Within SevenNet-l3i5 (machine-learned potential), TaAlPb2O6 [P4/mmm] is found to have an atomic volume of 13 Å^3/atom.